HSE06-D3(BJ)//r2SCAN+rVV10 gives the etch step (*Si)SiCl3 + Cl2(g) → *SiCl + SiCl4(g) (Cl2 breaking the last Si-Si back bond; once the site has reacted with 2 HCl) on H-terminated Si(100)-(2×1), one H per dimer atom (1.18 nm² cell) (remark: not checked against measurements) an adsorption energy before reaction (negative if bound) of -0.29 eV and an overall reaction energy at the most favorable site found, separated reactants to separated products of -3.06 eV.